Computed values

| crystal | space group | case | theory | remark | result |
|---|---|---|---|---|---|
| tantalum mononitride | P-62m | Au diffusing by the vacancy mechanism, Ta-site substitutional–vacancy pair, vacancy also on the Ta site | DFT (r2SCAN) | not checked against measurements; activation energies built on it missed their lab check | migration energy along [001] 4.16 eV; upper bound on the 3D migration barrier 6.15 eV; energy of the highest solute–vacancy exchange transition state above the lowest-energy solute–vacancy pair 4.16 eV |
| A-type lanthanum(III) oxide | - | H-Zr pair (H_i–Zr_La), charge +1, spin 1/2, about C1 symmetry, nucleus: La with 7 O at 2.35 to 2.73 Å, 3.44 Å from the atom with the most spin | hybrid DFT (HSE06) | hardly checked against measurements for such a metal; this charge is never the stable one; the isotropic part lacks core polarization | ¹³⁹La isotropic hyperfine coupling constant 51.1 MHz; axial component T of the ¹³⁹La A-tensor (A∥ = a_iso + 2T) 4.90 MHz |
| gas-phase reaction WCl5(NCMe) → WCl5 + MeCN | - | NCMe: acetonitrile | ωB97M-V//PBE0-D3(BJ) | this method missed its lab check; spin-orbit coupling is treated only roughly | Gibbs free energy of reaction at 298 K and 1 bar 30 kJ/mol; Gibbs free energy of reaction at 500 K and 1 bar 0.0 kJ/mol; Gibbs free energy of reaction at 700 K and 1 bar -30 kJ/mol |
| bare Si(100) p(2x2) slab with tilted dimers | - | one impact of a neutral 50 eV Xe atom, snapshot at peak force on a projectile launched straight down at a 0 K slab, toward a spot 0.1 Å from the highest Si atom, on a line 0.10 Å from a top Si and 1.82 Å from another Si 1.4 Å below the top | RPBE on r2SCAN geometries | not checked against measurements; one trajectory, not a mean | E_pot relative to the resting slab plus the isolated projectile 8.89 eV |
| beta-gallia | - | vacancy-In pair (VGa–InGa), charge -2, spin 1/2, on the Ga site with 4 O at a mean 1.84 Å and the Ga site with 6 O at a mean 2.00 Å, about Cs symmetry, nucleus: Ga with 4 O at 1.83 to 1.87 Å, 4.29 Å from the atom with the most spin | hybrid DFT (HSE06) | - | ⁶⁹Ga quadrupole coupling constant 14.4 MHz; η 0.62; Voronoi spin population of the atom 0.000 electrons |
| the aqueous equilibrium [Sn(H3SiO4)(OH)3(H2O)2] + H4SiO4 ⇌ [Sn(H3SiO4)2(OH)2(H2O)2] + H2O | - | ligand, in any protonation state: silicate | PBE0-D3(BJ)/SMD//B3LYP-D4 with no outer waters | not checked against measurements, and ωB97M-V/SMD's mean absolute error on binding constants is 9.3 log units | log10(Keq) at T = 25 °C 3.4 |
| α-cristobalite SiO2(101) with 4.9 single silanols per nm² | - | reaction O-AlMe2* + O3 → O-AlMe(OOOMe)* (oxidant's insertion; following O-H* + AlMe3 → O-AlMe2* + CH4; the grafted Al is bonded to one O and one OH of the surface), 1.63 nm² cell | transition-state theory on rev-vdW-DF2//r2SCAN+rVV10 | not checked against measurements; a barrierless path may exist; a lower path may exist; one determinant describes ozone poorly; the surface has already gained unpaired spins | log10 of the surface reaction rate constant in s⁻¹, starting from the adsorbed state, at 100 °C 11.2; log10 of the surface reaction rate constant in s⁻¹, starting from the adsorbed state, at 200 °C 11.3; log10 of the surface reaction rate constant in s⁻¹, starting from the adsorbed state, at 300 °C 11.4; log10 of the surface reaction rate constant in s⁻¹, starting from the adsorbed state, at 400 °C 11.5 |
| bare W(110) slab | - | surface W atom (bonded to 10 W, and to Al of the adsorbate; level with the adsorbate-free surface's top heavy atom; W-W 2.69 to 3.17 Å, W-adsorbate Al 3.14 Å) beside the adsorbed product of the step AlCl3 → AlCl2* + Cl*, θ = 0.88 nm⁻² | PBEsol ΔSCF on r2SCAN+rVV10 geometries | its lab check passed, but had no case like this; the product may have lower forms | W 4f7/2 core-level binding energy relative to EF (calibrated against one experimental peak) 31.23 eV; W 4f7/2 binding energy shift relative to the substrate peak -0.16 eV |
| antipolar HfO2 (Pbca) with Y at 12.5% of cation sites and 3.12% of O sites left vacant for charge compensation, dopants filling neighbouring cation planes sequentially, planes normal to c of the polar phase | - | no applied stress or strain, modeled with a Hf28Y4O62 cell | DFT (r2SCAN) | not checked against measurements; a more distorted form of the stress-free polar phase is lower | E − E_Pca2_1 -21.4 meV per formula unit |
| gaseous IrCp(CO)(PF3) | - | name: carbonyl(cyclopentadienyl)(trifluorophosphine)iridium | G0W0@ωB97X-D3(BJ)//ωB97X-D3(BJ) | not checked against measurements | BE of occupied level 13 (levels counted from the highest, degeneracies grouped) 15.3 eV; BE of occupied level 14 (levels counted from the highest, degeneracies grouped) 15.6 eV; BE of occupied level 15 (levels counted from the highest, degeneracies grouped) 15.9 eV; BE of occupied level 16 (levels counted from the highest, degeneracies grouped) 16.2 eV; BE of occupied level 17 (levels counted from the highest, degeneracies grouped) 17.1 eV; BE of occupied level 18 (levels counted from the highest, degeneracies grouped) 18.3 eV |
| (01-12) surface of α-AlF3 at its hexacoordinate site | - | ligand transfer F* + B(CH3)3 → CH3* + BF(CH3)2, which hands CH3 to a top Al atom (originally bonded to 6 F), in-plane supercell area: 1.92 nm2 | HSE06-D3(BJ)//r2SCAN+rVV10 | not checked against measurements | relative energy of the most stable bound configuration found, referenced to the separated reactants -0.84 eV; ΔE_rxn from the most strongly bound state found to the separated products 1.29 eV |
| zirconium disilicide | Cmcm | randomly distributed C_Si substitutional defects, Si-site fraction 9%, overall site fraction 5.9/100 | DFT (PBEsol) | - | smallest nearest-neighbour separation between carbon atoms 2.61 Å; shortest C–Zr distance 2.17 Å; shortest C–Si distance 1.88 Å; smallest nearest-neighbour separation between zirconium atoms 3.17 Å; shortest Zr–Si distance 2.59 Å; smallest nearest-neighbour separation between silicon atoms 2.35 Å |